DFT results

lanthanum gallium garnet [Ia-3d] / r²SCAN / one-dimensional r.m.s. amplitude of vibration of lanthanum atoms at 0 K: 0.032 Å / one-dimensional r.m.s. amplitude of vibration of gallium atoms at 0 K: 0.036 Å / one-dimensional r.m.s. amplitude of vibration of oxygen atoms at 0 K: 0.054 Å
Cd3ZnSe4 [P-43m], electrons / r2SCAN + SOC / maximum PF/τ at 300 K: 1.3 ×10¹⁰ W/(m K² s) / maximum PF/τ at 600 K: 3.5 ×10¹⁰ W/(m K² s) / maximum PF/τ at 900 K: 6.3 ×10¹⁰ W/(m K² s)
K2Li14Zr3O14 [Immm], at T = 300 K / r²SCAN / phonon thermal conductivity: 2.7 W/mK / lattice thermal conductivity κl in the absence of isotopic disorder: 2.7 W/mK / lattice thermal conductivity κL for 100 nm grains: 2.1 W/mK / lattice thermal diffusivity: 0.93 mm²/s / isochoric heat capacity per unit volume: 2.87 MJ/(m³ K) / heat-capacity-weighted anharmonic linewidth-to-frequency ratio in percent: 4.1
CoAsO4 [I41md] / r2SCAN+U / centroid of the Co-projected phonon DOS: 361 cm^-1 / centroid of the As-projected phonon DOS: 305 cm^-1 / centroid of the O-projected phonon DOS: 544 cm^-1